RPBE gives the fluorine interstitial neighboring the oxygen interstitial (Fᵢ–Oᵢ) in Ge (expt. lattice, q = +1, sym. Cs) an O–Ge separation averaged over 2 neighbours of the defect's oxygen atom (64-site supercell, single-k-point sampling) of 1.823 angstrom and a minimum F-Ge bond distance at the defect in the 64-site cell with one k-point of 1.938 angstrom.